Computed values

At the DFT (r2SCAN) level, an O atom (bonded to 2 In, 1 Ga and 1 Zn; 2.82 Å from the defect) at interstitial H (charge -1; as a hydroxyl; nearest metals Zn at 2.4 Å, Zn at 2.7 Å, In at 2.7 Å, In at 2.7 Å and In at 2.8 Å) in non-crystalline In–Ga–Zn oxide with [In]:[Ga]:[Zn] = 1:3:6 (remark: such values missed their lab check; a learned potential made the glass; metals trap two of the electrons, and in HSE06 such forms are almost never as stable as charge +1; includes a lasting rearrangement of the glass) shows a C_Q (e²qQ/h) of ¹⁷O of -2.10 MHz and an electric-field-gradient (EFG) asymmetry η of 0.51.